transition-state theory on optB88-vdW//r2SCAN+rVV10 run on clean (0001) surface of cobalt, reaction Ti(NMe2)4 → Ti(NMe2)3* + NMe2* (Ti(NMe2)4 = tetrakis(dimethylamido)titanium), 0.84 nm² cell, gas at 10 Pa (remark: r2SCAN+rVV10 missed its lab check on sticking probabilities; crowded by its periodic images; the saddle may be that of another motion) finished: lg(k/s⁻¹) for the reaction starting from the adsorbed state, 250 °C = 8.6
PBE0-D3(BJ)//ωB97X-D3(BJ) run on gaseous CuI, name: copper monoiodide (remark: not checked against measurements) finished: EA (adiabatic) = 1.43 eV
scalar-relativistic r2SCAN run on pair of neutral Fe and Tl atoms in vacuum, lowest electronic state found, the interaction energy over the bare nuclei's repulsion (remark: not checked against measurements) finished: φ(r = 0.35 Å) = 0.0872, φ(r = 0.4 Å) = 0.0679, φ(r = 0.45 Å) = 0.0539, φ(r = 0.5 Å) = 0.0433, φ(r = 0.6 Å) = 0.0280, φ(r = 0.7 Å) = 0.0181
ωB97M-V/SMD//B3LYP-D4 run on the first transition state in the aqueous cleavage of the Si-O bond of Si(OH)2F-OSiH3 (a cluster model of SiO2) by HF with HCl, 3 further explicit waters, etchant at 1 mol/L, its parts already together, associative path; at this point: Si-F forms and H transfer finished: WBI of the Si–O bond to the leaving group = 0.75, intrinsic atomic orbital (IAO) charge on the Si center = 1.97 e, IAO-derived partial atomic charge on the O being displaced = -1.01 e, Wiberg bond index (WBI) for the incipient Si–F bond = 0.19
r2SCAN on HSE06 geometries run on c-silicon, Cu_Si, charge -2, spin 1/2, about Cs symmetry, nucleus: Si with 4 Si at 2.36 Å, 7.54 Å from the atom with the most spin, mean of 2 alike finished: N↑ − N↓ in the atom's Voronoi cell = 0.021 electrons
RPBE ΔSCF on r2SCAN+rVV10 geometries run on pristine ruthenium (0001) substrate, C atom (in C4CrO4; bonded to O and Cr; one of 2 alike) of reacted Cr(CO)6 (split into C4CrO4 (on Ru) and 2 × CO (on Ru)), coverage 0.99 per nm² (remark: its lab check passed, but had no case like this; other products may be lower) finished: C 1s XPS peak position on a Fermi-referenced binding-energy scale calibrated with one measured line = 285.16 eV
a collision-limit estimate on PBE0-D3(BJ) run on gas-phase reaction CHBr3 → CBr3 + H (remark: not checked against measurements) finished: upper bound on log10(k∞/s⁻¹) at 200 °C = -24.2, upper bound on log10(k∞/s⁻¹) at 300 °C = -17.0, upper bound on log10(k∞/s⁻¹) at 400 °C = -11.9
DFT-r2SCAN run on amorphous mixed oxide of indium, gallium and zinc in the atomic proportions 1:3:6, O atom (bonded to 1 In, 1 Ga and 1 Zn; 3.34 Å from the defect) at an O vacancy holding one H (charge -1; as H on metal; the missing O was bonded to 2 Ga and 2 Zn; nearest metals Ga at 1.3 Å, Zn at 1.8 Å, Zn at 2.0 Å, Zn at 3.1 Å and Ga at 3.6 Å) (remark: not checked against measurements; a learned potential made the glass; metals trap two of the electrons, and in HSE06 such forms are almost never as stable as charge +1; includes a lasting rearrangement of the glass; without the cell's charged background, about 0.2 eV higher per unit of positive charge; with the core hole its sign may differ) finished: O 1s XPS binding energy shift (initial-state approximation) referenced to the mean of all O sites in the defect-free film = -0.23 eV, initial-state O 1s core-level binding energy shift relative to the same atom in the defect-free structure = -0.04 eV
harmonic transition-state theory on optB88-vdW//rev-vdW-DF2 run on the reaction Al(CH3)ClF* → AlClF* + CH3* on Al-terminated Al3Ta(110) (remark: the same calculation in rev-vdW-DF2 missed its lab check on barriers) finished: log10 of the forward rate coefficient in s⁻¹ at 200 °C = 2.6, log10 of the forward rate coefficient in s⁻¹ at 300 °C = 4.3, log10 of the forward rate coefficient in s⁻¹ at 400 °C = 5.4, log10 of the site-normalized backward rate constant in s⁻¹ at unit coverages, 300 °C = 10.0, common logarithm of the reaction probability per molecule striking the surface from the gas at 300 °C = 0.0
r2SCAN molecular dynamics run on aluminum nitride (AlN) (P63mc, No. 186), recoiling N atom, wurtzite structure, bonded to 4 Al, 192-atom cell at 0 K, kicked about 3° off [0001], 69° from pointing at a bonded neighbour, on a line that passes 0.2 Å from the Al atom 3.1 Å ahead finished: greatest distance of the primary recoil atom from its original site for an initial kinetic energy of 11.9 eV = 1.51 Å, greatest distance of the primary recoil atom from its original site for an initial kinetic energy of 14.3 eV = 1.60 Å, greatest distance of the primary recoil atom from its original site for an initial kinetic energy of 17.2 eV = 1.69 Å, greatest distance of the primary recoil atom from its original site for an initial kinetic energy of 20.6 eV = 1.79 Å, greatest distance of the primary recoil atom from its original site for an initial kinetic energy of 24.8 eV = 1.88 Å, greatest distance of the primary recoil atom from its original site for an initial kinetic energy of 29.7 eV = 1.95 Å
ωB97M-V/SMD//B3LYP-D4 run on intermediate in the aqueous cleavage of the Al-N bond of Al(OH)2(H2O)-NHAl(OH)2(H2O) (a cluster model of AlN) by HO2⁻ (keeping its O-O bond), 3 further explicit waters, etchant at 1 mol/L, a path on which the metal first binds the new group; at this point: with the bond whole and a new group other than water on the metal finished: WBI of the Al–N bond to the leaving group = 0.47, intrinsic atomic orbital (IAO) charge on the Al center = 1.51 e, IAO-derived partial atomic charge on the N being displaced = -1.05 e
rev-vdW-DF2 run on SiO on the γ-TiAl(110) surface terminated by Al (remark: some starts fell apart, so it may be short-lived) finished: d(O_ads–Al_surf), shortest = 1.88 Å, d(O_ads–Ti_surf), shortest = 2.11 Å, d(Si_ads–Al_surf), shortest = 2.53 Å, d(Si_ads–Ti_surf), shortest = 2.64 Å, oxygen–silicon bond length in the adsorbate = 1.90 Å
PBE0-D3(BJ)//ωB97X-D3(BJ) run on gas-phase electron-impact dissociative ionization PtO(OH) + e⁻ → OH⁺ + PtO + 2e⁻ (remark: not checked against measurements) finished: thermochemical threshold at 0 K = 16.30 eV
transition-state theory on optB88-vdW//r2SCAN+rVV10 run on amorphous SiO2 surface bearing 4.1 OH groups per nm², reaction O-[C4H12NSi]* + Hf(MeCp)2Me2 → O-Hf(MeCp)2Me* + [C4H12NSi]Me (Hf(MeCp)2Me2 = dimethylbis(methylcyclopentadienyl)hafnium) at a full inhibitor layer of bis(dimethylamino)dimethylsilane (bound by SiMe2(NMe2)2 + H* → SiC4H12N* + C2H7N; 2.1 per nm²), less one molecule per cell,, 1.45 nm² cell, gas at 10 Pa (remark: not checked against measurements; a higher saddle may lie on the way; from a constrained structure, not a true saddle; one patch of a glass that a learned potential made; the reference layer relaxed to a lower form; the slab has a lower form; the true top may be higher; with estimated vibrations) finished: lg(k/s⁻¹) for the reaction starting from the adsorbed state, 250 °C = -16.0
DFT-HSE06 run on an O vacancy near the interface of amorphous Al2O3 on amorphous InGaZnO4, 0.6 Å into the amorphous Al2O3 from interface 1, total charge 0, reaction: the O vacancy + H2 → 2 H on its cations (remark: one path at one site in one model; an end point may not be fully relaxed; may include a change elsewhere in the stack; its electrons have left the vacancy; not checked against measurements) finished: transition-state energy relative to the isolated neutral site and gas-phase H2 = 0.10 eV, final-state energy on the reaction path, measured from the unreacted neutral site and isolated H2 = -0.79 eV
PBE0-D3(BJ)//ωB97X-D3(BJ) run on GeH4 + N2H4 → GeH3NHNH2 + H2 (gas-phase protonolysis) finished: ΔHr(T = 298 K) = 16.0 kJ/mol
rev-vdW-DF2 run on pristine (100) facet of Cu, ordered monolayer of the alkyne C20H38 (R-C≡CH → RCC* + ½ H2, R = octadecyl), 5.26 molecules per nm², 2 per cell (remark: this kind of calculation missed its lab check) finished: SAM thickness (uncoated surface's top atom to molecules' top atom, H atoms excluded) = 22.3 Å
DFT-HSE06 run on sinoite (disilicon dinitride oxide), Al_Si–H_i center, charge +1, spin 1/2, about C1 symmetry, nucleus: Al with 1 O at 1.68 Å and 3 N at 1.78 to 1.93 Å, part of the defect, 1.88 Å from the atom with the most spin (remark: the isotropic part lacks core polarization) finished: ²⁷Al Fermi contact coupling A_iso = -23.1 MHz, ²⁷Al anisotropic hyperfine constant b (A∥ = a + 2b) = 0.54 MHz
DFT-r2SCAN run on AlSc (Pm-3m, No. 221) finished: E_form = -0.5 eV atom⁻¹
DFT-r2SCAN run on low-density non-crystalline InGaZnO4 (mass density 5.53 g/cm³), In atom (bonded to 5 O; 3.39 Å from the defect) at interstitial H (charge -1; as H on metal; nearest metals Zn at 1.7 Å, In at 1.9 Å, Zn at 2.9 Å, In at 2.9 Å and In at 3.4 Å) (remark: not checked against measurements; a learned potential made the glass; usually not the lowest form at this charge; without the cell's charged background, about 0.2 eV higher per unit of positive charge; with the core hole its sign may differ) finished: In 1s XPS binding energy shift (initial-state approximation) referenced to the mean of all In sites in the defect-free film = 0.09 eV, initial-state In 1s core-level binding energy shift relative to the same atom in the defect-free structure = -0.04 eV
RPBE//rev-vdW-DF2 run on SiH3CH3_ad → SiH2CH3_ad + H_ad on the (010) facet of ScSi terminated by both Sc and Si (axis lengths c < a < b) (remark: not checked against measurements; the program warned about an electronic state) finished: reaction energy relative to isolated adsorbed species, without coadsorbate interactions = -0.30 eV
DFT-r2SCAN run on N_O in amorphous Ga-Zn oxide (Ga:Zn = 2:1), charge +1, as N bonded to an O, with O bonded to Ga at 1.98 Å, Zn at 2.13 Å, and N bonded to Ga at 1.89 Å, Ga at 1.91 Å, Zn at 2.34 Å (remark: a learned potential made the glass) finished: r(O–N) = 1.530 Å, highest harmonic frequency from a partial Hessian of the defect atoms only = 801 1/cm, Bader charge of that O = -0.92 e, Bader charge of that N = -0.94 e
CCSD(T)//ωB97X-D3(BJ) run on the gas-phase dissociative ionization e⁻ + GeMe(SiH3) → Ge(SiH3)⁺ + CH3 + 2 e⁻ (remark: not checked against measurements) finished: thermochemical threshold at 0 K = 10.17 eV
binary-encounter-Bethe (BEB) theory on Hartree-Fock orbitals with an ωB97M-V threshold run on gaseous TiCl3(NSi2H6), name: trichloro(disilylamido)titanium (remark: not checked against measurements; Hartree-Fock's electronic state may differ from DFT's) finished: total cross section for ionization by electron impact at 12 eV = 0.211 Å², total cross section for ionization by electron impact at 15 eV = 1.86 Å², total cross section for ionization by electron impact at 20 eV = 7.09 Å², total cross section for ionization by electron impact at 30 eV = 14.3 Å², total cross section for ionization by electron impact at 50 eV = 19.8 Å², total cross section for ionization by electron impact at 70 eV = 20.9 Å²
DFT-r2SCAN run on Ir self-diffusion in bulk fcc Ir (remark: this method missed its lab check) finished: migration barrier of the Ir vacancy = 2.66 eV, migration barrier of the Ir self-interstitial = 0.09 eV
r2SCAN ΔSCF on r2SCAN+rVV10 geometries run on TiN(111), with a full layer of O in the places of the next N, and H on one O in three, O atom (bonded to Ru, and to Ti of the surface; one of 2 alike) of intact adsorbed RuO4, coverage 1.08 per nm² (remark: not checked against measurements; an idealized termination; partly dissociated, with a bond stretched by over 18%; a bond of the surface opens) finished: ΔBE(O 1s) vs. O bonded to Ru in RuO4(g) (adsorbate-free surface work function Φ added) = -5.85 eV, initial-state contribution to the oxygen 1s chemical shift from oxygen bonded to ruthenium in RuO4 vapour, corrected by adding the adsorbate-free substrate's work function = -3.19 eV, electronic relaxation part of the work-function-corrected oxygen 1s XPS shift vs. O attached to Ru in RuO4 vapour (Φ of the adsorbate-free surface added) = -2.66 eV
DFT-r2SCAN run on amorphous In-Ga oxide (In:Ga = 2:1), O atom (bonded to 2 In and 1 Ga; 2.47 Å from the defect) at an O vacancy holding one H (charge +1; as H on metal; the missing O was bonded to 1 In and 2 Ga; nearest metals Ga at 2.1 Å, Ga at 2.5 Å, In at 3.1 Å, Ga at 3.2 Å and Ga at 3.6 Å) (remark: such values missed their lab check; a learned potential made the glass) finished: ¹⁷O quadrupole coupling C_Q (eQV_zz/h) = 4.66 MHz, ηQ = 0.44
scalar-relativistic r2SCAN run on pair of neutral Mg and Si atoms in vacuum, lowest electronic state found finished: energy difference ΔE between the second-lowest and lowest electronic configurations found at a separation of 0.4 Å = 0.59 eV, energy difference ΔE between the second-lowest and lowest electronic configurations found at a separation of 0.45 Å = 0.53 eV, energy difference ΔE between the second-lowest and lowest electronic configurations found at a separation of 0.5 Å = 0.84 eV, energy difference ΔE between the second-lowest and lowest electronic configurations found at a separation of 0.6 Å = 0.85 eV, energy difference ΔE between the second-lowest and lowest electronic configurations found at a separation of 0.7 Å = 0.02 eV, energy difference ΔE between the second-lowest and lowest electronic configurations found at a separation of 0.8 Å = 0.31 eV
rev-vdW-DF2 run on subsurface nitrogen occupying an interstitial position in Rh(111), the most weakly bound atom of an adsorbed layer of 10.6 N atoms/nm² (6 per cell), with the others left on the surface, most stable site 2.15 to 4.3 Å deep (remark: this method missed its lab check on pure metals; reference state: metastable, as a structure with two adatoms bonded lies lower) finished: E_rel with respect to N_ads = 0.31 eV
DFT-PBEsol run on 4H-silicon carbide (P63mc, No. 186), Cl_i, in the lowest form on its migration path (remark: not checked against measurements) finished: P_min (q = +1, EF at VBM), lowest principal value of the elastic dipole tensor Pij (P > 0 for expansion) = 11.5 eV, intermediate principal value of the elastic dipole tensor (positive = expansive) for charge state +1, Fermi level at the VBM = 16.2 eV, maximum eigenvalue of the elastic dipole tensor Pij for q = +1 and EF = E_VBM (positive = expansive) = 40.3 eV
TASK run on interstitial H near the interface of amorphous Al2O3 on amorphous SiO2, 2.5 Å into the amorphous Al2O3 from interface 2, bonded to 1 O at charge +1, bonded to 2 Al at charge -1 (remark: one site in one model; its depth differs with its charge; the same calculation in HSE06 missed its lab check) finished: thermodynamic charge-state transition energy (+1/-1) measured from the valence band top of amorphous Al2O3 = 2.81 eV
HISS run on vacant N site near the interface of Si3N4 on both polar faces of Al0.25Ga0.75N, 2.3 Å into the amorphous Si3N4 from interface 2, the N face, (000-1), of Al0.25Ga0.75N against Si3N4, at a site bonded to 3 Si (remark: one site in one model; a metastable level in HSE06; the defect moves or rebonds away from this site; a nearby site is lower; a lower state of another sort isn't counted; not converged with the cell's size; the same calculation in HSE06 missed its lab check) finished: +2/+1 trap level above the Al0.25Ga0.75N valence band edge = 2.46 eV